Calculations on ordered Ge0.375Si0.625 in Amm2 with GGA-PBEsol yield a volume of 20.9 Å³ per atom.
With GGA-PBE, we obtain for an AgIn2(10-11) slab in P-3m1 (5.4 Å thick) a work function of 4.03 eV.
With GGA-PBEsol, we obtain for ordered Ge0.5Si0.5O2 in Pmn2_1 a lattice constant a of 2.785 Å, a lattice constant b of 8.649 Å and a lattice constant c of 4.301 Å.
Calculations on a neutral V_{W} center (next to 4 S and 2 Se) in W2Mo2S7Se in Cm (24-atom simulation cell, with respect to the elemental phases) with PBE+D3(BJ) yield a formation energy of 5.61 eV.
With PBE+rVV10L, we obtain for a sheet of Bi4TeS5 an electron affinity of 5.32 eV.
With GGA-PBE, we obtain for ordered CdTe0.5S0.5 in P-4m2 (remark: doubtful: it includes the strain energy of another functional's geometry) an energy of mixing from CdTe and CdS in the F-43m structure of 38.83 meV/atom.
With GGA-PBEsol, we obtain for the (001) surface of RuO2 in P42/mnm (10.8 Å film) a mean distance to the nearest neighbour of 1.895 Å, a distance between the film's outermost nuclei of 9.121 Å and a shortest distance between two atoms of 1.822 Å.
Calculations on a C54 TiSi2(001) slab (6.4 Å thick) with GGA-PBE yield a surface energy of 1.93 J/m².